{"compound": "Sc8TaSbS4", "space_group": "Amm2", "method": "HSE", "remark": "doubtful: the cell and its end members may not have kept one structure", "mixing energy relative to Sc₄SbS₂ and Sc₄TaS₂ in the Cmcm structure [meV atom⁻¹]": -16.69}